Calculated properties

PET-MAD-S 1.6 (machine-learned potential) gives CsYW2O8 (P-3m1) (remark: without LO-TO splitting) a maximum zone-center phonon frequency (no LO-TO splitting) of 968 cm⁻¹. GGA-PBEsol predicts that MnP-type PdSi (Pnma) (-3.6% biaxial strain parallel to (100)) has an electronic DOS in a window of about ±0.2 eV centered on the Fermi energy of 0.263 states/eV per atom, a strain energy per atom of 28.50 meV atom⁻¹ and a direction-averaged in-plane stress σip (positive for tension) of -8.843 GPa. r²SCAN predicts that Sn2PbSi5 (P-42m) (-0.75% strain applied along the [001] axis) (remark: without LO-TO splitting) has a maximum zone-center phonon frequency (no LO-TO splitting) of 426 cm⁻¹. PET-OMat-S (machine-learned potential) predicts that WHfNbO6 (P312) has a VRH shear modulus G of 81.25 GPa, an E_VRH of 212.3 GPa, a C11 of 343.3 GPa, a C12 of 171.6 GPa, a C13 of 130.7 GPa and a C33 of 191.3 GPa. GGA-PBEsol gives CdSnSiO5 (C2/c) (-0.8% uniaxial strain along [001]) a theoretical minimum direct band gap of 2.418 eV. GGA-PBEsol gives B4N3P (P3m1) an incompressibility of 253 GPa. HSE06+D3(BJ) predicts that NS2O (P-1) (under 6 GPa pressure) has a theoretical bandgap of 2.34 eV. GGA-PBEsol gives Mg2Zn2Se3Te (C2) a lowest zone-centre optic mode frequency (negative when imaginary) of 62.98 cm⁻¹.